Computed values

Q: What does r2SCAN+rVV10+SOC give for the point defect S(Au)[0] in AuCoS2 (P2/c, no. 13) (32-site supercell, all Δμ = 0 relative to the elemental phases) (remark: doubtful: it includes the strain energy of another functional's geometry)?
A: The energy of formation is 0.68 eV.

Q: What does LDA give for MnIr3(11-20) surface (P-6m2, no. 187) (film 8.0 angstroms in thickness) (remark: doubtful)?
A: The magnetic moment per atom is 0.32 μB/atom.

Task: estimate the LDA result for NbVCrCo (I4/mmm, no. 139).
Answer: mean density of states in a window of roughly ±0.4 eV centred on E_F 1.175 states/eV per atom and highest spin magnetic moment among all atomic sites 0.000 Bohr magnetons

Q: What does r2SCAN give for PtZn7 (Fm-3m, no. 225)?
A: The mean density of states in a window of roughly ±0.4 eV centred on E_F is 0.237 states/eV per atom.

Task: estimate the r2SCAN result for the (10-10) surface of ScIrSn (P-62m) (13.0 Å film).
Answer: computed E_g 0.00 eV

Task: estimate the TASK result for the (100) surface of FePd2Cu (I4/mmm) (3.9 Å film).
Answer: mean density of states in a window of roughly ±0.2 eV centred on E_F 0.548 states/eV per atom, spin polarization around the Fermi energy -46.92 % and highest spin magnetic moment among all atomic sites 3.607 Bohr magnetons

Task: estimate the r2SCAN+SOC result for Y substituting for Rh in A15 Cr3Rh (Pm-3n) (12.5% Y).
Answer: mean density of states in a window of roughly ±0.4 eV centred on E_F 1.254 states/eV per atom

Task: estimate the SevenNet-l3i5 (machine-learned potential) result for ScHfZn2(110) surface (P4/mmm, no. 123) (film 6.9 angstroms in thickness).
Answer: E_surf 1.03 J m-2

Task: estimate the PBEsol+D3(BJ) result for Li2ZnSi (F-43m, no. 216) (remark: doubtful: it includes the strain energy of another functional's geometry).
Answer: formation energy per atom -0.33 eV atom⁻¹

Task: estimate the rev-vdW-DF2 result for the point defect Li(Pd) (12-fold site) in Pd5InGe (P4/mmm, no. 123) (1-in-20 replacement) (remark: doubtful: it includes the strain energy of another functional's geometry).
Answer: substitution energy E_sub -0.50 eV

Task: estimate the r2SCAN result for Pt5Pd (P2/m).
Answer: mean density of states in a window of roughly ±0.4 eV centred on E_F 1.108 states/eV per atom

Q: What does HSE06 give for the point defect Br(Te) (site 2 of 4) in Cd4ZnSTe4 (Cm, no. 8) (1-in-12 replacement) (remark: doubtful)?
A: The substitution energy E_sub is 0.78 eV.